Task: estimate the optB88-vdW//rev-vdW-DF2 result for the reaction N2H4* → 2 NH2* on Ru(0001) precovered with 1.3 cod per nm² (1.59 nm² cell, cod: 1,5-cyclooctadiene) (remark: the same calculation in rev-vdW-DF2 missed its lab check on clean surfaces' barriers; any barrier to entering the layer is left out).
Answer: E$_{TS}$ − E(gas-phase reactant) -1.00 eV

Task: estimate the r2SCAN+rVV10 result for the etch step F2(g) → 2 F (each on 1 C) (F2 breaking its F-F bond) on symmetric-dimer (2×1) reconstruction of bare diamond(100) (in-plane cell area of 1.01 nm²) (remark: r2SCAN+rVV10's magnetism here may be an artefact; charges from the smooth valence density).
Answer: combined Bader charge of the atoms originally in the gas phase, with the products still adsorbed -1.33 e

Q: What does RPBE ΔSCF on r2SCAN+rVV10 geometries give for a Cl atom (bonded to W, and to Ta of the surface; Cl-W 2.43 Å, Cl-surface Ta 2.41 Å; one of 2 alike) of intact adsorbed WCl5 on clean, distorted cubic TaN(100) surface (coverage 0.65 × 10¹⁴ cm⁻²) (remark: its lab check passed, but had no case like this; the thin slab distorts; the surface is metastable, as it has a lower form; the slab is probably too thin, so it may be 0.4 eV off)?
A: The Cl 2p3/2 binding energy (referenced to the Fermi level, calibrated to one measured line) is 199.51 eV.

Q: What does r2SCAN molecular dynamics give for the Si knock-on in disilicon dinitride oxide (Si$_{2}$N$_{2}$O) (sinoite structure, c < b < a, PKA bonded to 3 N and 1 O, 200-atom cell, 0 K, recoil along [-0.25 0.69 1], 46° from the nearest bond direction, impact parameter 0.5 Å to the O atom 3.3 Å ahead)?
A: The maximum kinetic energy of any atom other than the PKA at a recoil energy of 11.9 eV is 1.9 eV, the maximum kinetic energy of any atom other than the PKA at a recoil energy of 14.3 eV is 1.8 eV, the maximum kinetic energy of any atom other than the PKA at a recoil energy of 17.2 eV is 1.5 eV, the maximum kinetic energy of any atom other than the PKA at a recoil energy of 20.6 eV is 1.8 eV, the maximum kinetic energy of any atom other than the PKA at a recoil energy of 24.8 eV is 2.3 eV and the maximum kinetic energy of any atom other than the PKA at a recoil energy of 29.7 eV is 2.8 eV.

Q: What does r2SCAN+rVV10 give for CF2 adsorbed on bare Ag(111) (coverage 0.87 per nm², intact) (remark: this method missed its lab check)?
A: The adsorption energy, negative when adsorption is favourable is -1.00 eV.

Task: estimate the ωB97X-D3(BJ) result for the pre-reactive complex of the abstraction IrH(PF$_{3}$)$_{4}$ + Cl → Ir(PF$_{3}$)$_{4}$ + HCl in the gas phase (spin multiplicity 2).
Answer: net spin population on the first reactant fragment 0.65

Q: What does r2SCAN with semicore states give for a Ga atom (bonded to 4 O at 1.83 to 1.93 Å) in amorphous Ga2O3 (defect-free, quenched sample 6) (remark: such values missed their lab check; a learned potential made the glass)?
A: The ⁷¹Ga C_Q is 17.8 MHz.

Q: What does r2SCAN on HSE06 geometries give for the Ca$_{Al}$–Cl$_{O}$ center in α-alumina (charge +2, spin 1, about C1 symmetry, nucleus: Al with 6 O at 1.80 to 2.11 Å, 5.9 Å from the atom with the most spin) (remark: the isotropic part lacks core polarization)?
A: The isotropic hyperfine parameter a for ²⁷Al is -9.92 MHz and the axial part b of the aluminum-27 hyperfine interaction (A∥ = A$_{iso}$ + 2b) is 0.24 MHz.

Q: What does RPBE give for Ag at the coincidence interface of Ir(111) with Si-terminated 3C-SiC(111) (one solute atom per 0.77 nm², matched at 4:3 surface cells, rotated by 30°, SiC strained by 1.9% and 1.9%) (remark: the same calculation in r2SCAN missed its lab check; an idealized interface, with no sites tried inside the SiC; the conductor would break within itself first)?
A: The Rice-Wang ΔW$_{sep}$ per solute, solute retained on the cleaved Ir surface (< 0 embrittling) is -0.51 eV.

Task: estimate the r2SCAN on HSE06 geometries result for Y$_{Zr}$ in zircon-type ZrSiO$_{4}$ (charge +1, spin 1, about C1 symmetry, nucleus: Si with 4 O at 1.60 to 1.66 Å, 3.54 Å from the atom with the most spin) (remark: the isotropic part lacks core polarization).
Answer: isotropic hyperfine interaction with the ²⁹Si nucleus 11.3 MHz and axial spin-dipolar term b of the ²⁹Si A-tensor (A∥ = a$_{iso}$ + 2b) -0.38 MHz

Q: What does ωB97M-V/SMD//B3LYP-D4 give for the cleavage of the Si–O bond in the cluster model Si(NH$_{2}$)(OH)$_{2}$–OSiH$_{3}$ of silicon oxynitride by HF with H$_{3}$PO$_{4}$ in water (3 extra explicit H2O, [preassociated etchant] = 1 M, associative mechanism) (remark: this method missed its lab check; probably overstates the barrier, as another protonated group would leave first)?
A: The ΔG‡(25 °C, largest rise from reactants or any earlier minimum, incl. off-path) is 59.3 kJ mol⁻¹ and the log10 of the pseudo-first-order Eyring rate constant per bond in s⁻¹ at 25 °C and 1 mol/L preassociated etchant is 2.4.

Task: estimate the LAK with a full core hole on r2SCAN geometries result for an O atom (of a hydroxyl; neighbours Zn at 2.05 Å (which has 5 O), Zn at 2.06 Å (4 O), In at 2.37 Å (5 O); H at 0.966 Å; 0.97 Å from the defect) at interstitial H (charge +1; as a hydroxyl; nearest metals Zn at 2.5 Å, Zn at 2.6 Å, In at 2.8 Å, Zn at 2.8 Å and Zn at 2.9 Å) in amorphous In-Ga-Zn-O (In:Ga:Zn = 1:1:2) (1 eV broadening, energies calibrated against the measured ZnO peak) (remark: not checked against measurements; a learned potential made the glass).
Answer: O K-edge XANES peak height (absolute cross section, peak 1 of 3) 0.99 Mb, absolute height of the 2nd of 3 peaks in the oxygen K-edge absorption spectrum 0.99 Mb and oxygen K-edge X-ray absorption cross section at peak 3 of 3 0.36 Mb

Q: What does rev-vdW-DF2 give for Ti(CH3)Cl3 adsorbed on Al-terminated γ-TiAl(110) precovered with 8.8 CH3 per nm² (A = 1.37 nm²) (remark: the surface itself rearranges; the layer has a lower arrangement that the search missed; the search may have missed a lower arrangement of the layer; may include a further rebuilding of the surface; the layer is metastable)?
A: The longest titanium-chlorine bond length in the adsorbate is 2.45 Å.

Task: estimate the r2SCAN ΔSCF on r2SCAN+rVV10 geometries result for a surface W atom (bonded to O and 10 W, and to Cl of the adsorbate; 1.2 Å below the adsorbate-free surface's top heavy atom; one of 3 alike) beside reacted HfCl4 (split into Cl3Hf (on O and W) and Cl (on W)) on O-covered W(110) (0.50 ML, threefold sites, 2×1) (coverage 0.88 × 10¹⁴ cm⁻²) (remark: its lab check passed, but had no case like this; other products may be lower).
Answer: W 4f7/2 binding energy (referenced to the Fermi level, calibrated to one measured line) 31.61 eV, W 4f7/2 binding energy shift relative to the substrate peak 0.22 eV, initial-state part of BE(W 4f7/2) − BE(substrate W 4f7/2) 0.39 eV and final-state component of the W 4f7/2 CLS (referenced to the substrate line) -0.17 eV

Q: What does PBEsol on rescaled r2SCAN geometries give for an unsupported (001) film with a thickness of 1.99 nm, made of Al$_{3}$Hf [I4/mmm] (tI8 D0₂₂ lattice, 9 layers thick, both surfaces Al-terminated)?
A: The Fermi-level DOS per atom is 0.390 states/(eV atom).

Q: What does LAK on r2SCAN geometries give for an O atom (bonded to 2 In and 1 Ga; 2.47 Å from the defect) at interstitial H (charge +1; as a hydroxyl; nearest metals In at 2.6 Å, In at 2.7 Å, In at 2.7 Å, In at 3.0 Å and In at 3.1 Å) in amorphous In-Ga-Zn oxide (In:Ga:Zn = 4:1:1) (remark: such values missed their lab check; a learned potential made the glass)?
A: The ¹⁷O C_Q is 3.26 MHz.

Q: What does ωB97M-V//ωB97X-D3(BJ) give for TaH$_{3}$Br$_{2}$ + H$_{2}$ → TaH$_{4}$Br + HBr (gas-phase protonolysis) (remark: this method missed its lab check on transition metals' reaction enthalpies)?
A: The reaction enthalpy ΔH$_{r}$ (298 K) is 186.3 kJ mol⁻¹, the Gibbs free energy of reaction at 100 °C and 1 bar is 175.4 kJ mol⁻¹, the Gibbs free energy of reaction at 200 °C and 1 bar is 172.3 kJ mol⁻¹, the Gibbs free energy of reaction at 300 °C and 1 bar is 169.3 kJ mol⁻¹ and the Gibbs free energy of reaction at 400 °C and 1 bar is 166.4 kJ mol⁻¹.

Q: What does RPBE on r2SCAN geometries give for Na at an Ta site in a-Ru$_{37}$Ta$_{37}$N$_{26}$ (averaged over sites) (remark: not checked against measurements; a learned potential made the glass; only 1 site gave a value; sites were chosen for an easy hop of the host's atom)?
A: The vacancy binding energy, E$_{b}$, with a neighbouring Ta vacancy (positive if attractive) is -0.30 eV and the E$_{a}$(vacancy hop) − E$_{a}$(Ta self-hop), from barrier difference minus vacancy binding is -0.94 eV.

Task: estimate the DFT (PBEsol) result for the band of the Ti-N stretch of N bonded to Hf and five Ti (mixed with the motion of the slab's own bonds; one mode per cell) at the reacting site after the step HfCl4 → HfCl3* + Cl* on TiN(100) (bare) (simulation cell of 1.2 nm²) (remark: such values missed their lab check in r2SCAN+rVV10; the product may have lower forms).
Answer: harmonic normal-mode frequency 470 1/cm

Task: estimate the harmonic transition-state theory on optB88-vdW//rev-vdW-DF2 result for the dissociation Si$_{3}$H$_{8}$* → SiH$_{3}$SiH$_{2}$SiH$_{2}$* + H* on the mixed Ru/Si-terminated RuSi(110) surface (CsCl structure) precovered with 2.1 tmm per nm² (0.97 nm² cell, tmm: trimethylenemethane) (remark: the same calculation in rev-vdW-DF2 missed its lab check on clean surfaces' barriers).
Answer: log10 of the reactive sticking coefficient at 300 °C, neglecting site blocking by the layer 0.0

Task: estimate the DFT (PBEsol) result for Ruddlesden-Popper Sr5Ti4O13 with 2 La for Sr and 2 Al for Ti in 2 formula units (lowest arrangement found, stress-free, space group P-1, the ideal Ruddlesden-Popper cell's axes a ≤ b, single domain at 0 K and fixed strain) (remark: the same calculation in r2SCAN+rVV10 missed its lab check; its symmetry isn't settled).
Answer: minimum eigenvalue of the total (electronic + ionic) dielectric tensor 30.2, intermediate principal value of the static permittivity tensor 72.0 and maximum static dielectric eigenvalue ε$_{max}$ 75.3

Task: estimate the PBEsol on HSE06 geometries result for Al on Ge's site next to N on O's site in alpha-quartz GeO2 [P3121] (charge +1, spin 1/2, about C1 symmetry, nucleus: Ge with 4 O at 1.72 to 1.88 Å, 2.92 Å from the atom with the most spin).
Answer: nuclear quadrupole coupling constant C$_{Q}$ of ⁷³Ge -53.7 MHz and Voronoi atomic spin population ρ 0.004 electrons

Q: What does binary-encounter-Bethe (BEB) theory on G0W0 levels//ωB97X-D3(BJ) give for gaseous Ru(PhEt) (name: (ethylbenzene)ruthenium) (remark: not checked against measurements)?
A: The total electron-impact ionization cross section at 50 eV is 29.1 Å², the total electron-impact ionization cross section at 70 eV is 30.1 Å², the total electron-impact ionization cross section at 100 eV is 28.9 Å², the total electron-impact ionization cross section at 200 eV is 22.6 Å², the total electron-impact ionization cross section at 500 eV is 13.2 Å² and the total electron-impact ionization cross section at 1000 eV is 7.95 Å².

Q: What does DFT (PBEsol) give for SrO in the rock-salt structure with Mg occupying 2 of the 16 Sr sites in the cell (single stress-free SQS cell, Cm) (remark: not checked against measurements)?
A: The calculated band gap E$_{g}$ is 3.35 eV.